DFT results

The indium-niobium pair (In_Sn–Nb_Sn) in rutile SnO2 [P42/mnm] (charge +1, spin 1/2, about Cs symmetry, nucleus: Sn with 6 O at 2.05 to 2.08 Å, 4.77 Å from the atom with the most spin, mean of 2 alike) was studied in HSE06 hybrid DFT (remark: the isotropic part lacks core polarization), where its Fermi contact term of the ¹¹⁹Sn hyperfine interaction equals 17.1 MHz and its A_dip(¹¹⁹Sn) (A∥ = A_iso + 2A_dip) equals -0.88 MHz.